Calculated properties

Crystal, Space group, Case, Theory, Remark, Result, measured
α-Ti, -, -0.5% biaxial strain in the (11-20) plane, LAK, -, DOS near EF (about ±0.2 eV) 0.813 states/eV per atom; mean carrier speed at the Fermi energy 3.296 10⁵ m/s, -
Al4TeSe2S, P3m1, -, PBEsol+D3(BJ), -, electron effective mass m* 0.47 m_e, -
Co1 Fe3 Mn1 Pt1, Pmm2, -, DFT-PBEsol, doubtful, DOS near EF (about ±0.2 eV) 0.988 states/eV per atom; spin polarization P close to the Fermi level -7.43 %; maximum site-projected spin moment 2.463 μB; MCA energy (positive for easy-axis anisotropy) -0.042 meV atom⁻¹; Ku -0.581 MJ/m³; M_orb for the most magnetic atomic species 0.054 μB, -
Ba1 S6 Ta2, C2/m, +1% biaxial strain in the (100) plane, PET-OMat-S (machine-learned potential), -, average volume per atom 28 Å^3/atom, -
Fe1 P4 Ru1, P2/m, +1% biaxial strain in the (001) plane, DFT-HSE06, -, calculated Eg (direct) 1.625 eV; mh* (harmonic average over directions) 0.358 m_e; E(ε) − E(0) 4.003 meV atom⁻¹; mean in-plane normal stress in the tension-positive convention 4.934 GPa, -
Pb3 Se2 Sn2 Te3, R-3m, -, DFT-PBEsol, doubtful: the gap is so narrow that the bands may be crossed or inverted, calculated energy gap 0.0 eV, -
ordered Hg0.5Zn0.5S0.25Te0.75, R3m, -, PET-OMAD-S (machine-learned potential), -, formation energy from the elements -0.2 eV per atom, -
Bi1 La1 Mg2 O6, R3, R3 order with 50% unlike pairs, DFT-HSE06, -, energy relative to the R3 ordering with 100% unlike pairs 69.52 meV atom⁻¹, -
In1 P1, Pm-3m, -, MS0, -, formation energy from the elements 0.5 eV per atom, In1 P1 (F-43m): formation enthalpy -22.3 kcal/mol (298 K)
Co2 Hf1 Si2, I4/mmm, "+3% uniaxial strain along [110], other dimensions held", DFT-HSE06, -, calculated energy gap 0.0 eV, -
Ra2SH2, I4/mmm, -, DFT-HSE06, -, average volume per atom 25 Å^3/atom, -
Au6 Bi3 Sb1 Sn2, Amm2, +1.6% uniaxial strain along [001], r2SCAN+SOC, -, calculated energy gap 0.0 eV, -
ordered Sn0.5Ge0.5Se2, P-42c, -, DFT (LDA), doubtful: it includes the strain energy of another functional's geometry, formation energy from the elements -0.2 eV per atom, -
Au2 Co1 Sn1, F-43m, -, DFT-r2SCAN, -, magnetic moment per atom 0.5 Bohr magnetons per atom, -
ordered Mg1.5Cd0.5Hf2Ni3, Pm, -, rVV10, -, formation energy from the elements -0.2 eV per atom, -
Cs3 K1 O6 Rb2, Imm2, -, DFT-HSE06, -, electron effective mass m* 0.66 m_e, -